First-principles data

When Zr(Ga)⁰ (11-fold site) in ZrMnGa₅ (P4/mmm, tetragonal) (periodic cell with 28 atoms) is calculated with PBEsol, the DOS near E_F (about ±0.4 eV) is 0.555 states/eV per atom, the spin polarisation of the electronic states near the Fermi level is -11.60 %, the net magnetic moment of the simulation cell (spin only) is 1.423 μ_B and the largest atomic spin magnetic moment is 0.729 μ_B.
When Cs₂HfCl₄Br₂ (C2/m, monoclinic) is calculated with PBEsol, the polycrystalline shear modulus in the Voigt-Reuss-Hill approximation is 5.15 GPa, the VRH Young's modulus is 13.45 GPa, the Poisson's ratio from the Hill-averaged bulk and shear moduli is 0.306, the polycrystalline longitudinal sound velocity is 2.061 km/s and the v_t (polycrystal) is 1.090 km/s.
When Au₅Zn₄Ge (101) (P4/mmm, tetragonal) (6.3 Å thin film) is calculated with PBEsol, the DOS near E_F (about ±0.2 eV) is 0.367 states/eV per atom.
When Si(Ga) (site 1 of 5) in Ga₅Al₃P₃As₅ (P3m1, trigonal) (on 1 of 15 sublattice sites) is calculated with HSE06, the calculated energy gap between occupied and unoccupied states is 0.000 eV.
We ran HISS on BaBePH (112̄0) (P3m1, trigonal) (13.9 Å thin film) and found that its VBM depth below vacuum is 4.23 eV.
When S(O) (site 3 of 4) in Ba₂ZnO₃ (C2/c, monoclinic) (on 1 of 12 sublattice sites) is calculated with AM05 (remark: doubtful: it includes the strain energy of another functional's geometry), the substitution energy is 1.97 eV.
When Cl(Te) in ordered ScTe₀.₅Se₀.₅ (P6₃/mmc, hexagonal) (on 1 of 8 sublattice sites) is calculated with PBEsol, the DOS near E_F (about ±0.4 eV) is 0.488 states/eV per atom.
When Pt3ZnSb2 (Cmcm) is calculated with SevenNet-l3i5 (machine-learned potential), the cell volume per atom is 20.1 Å3/atom.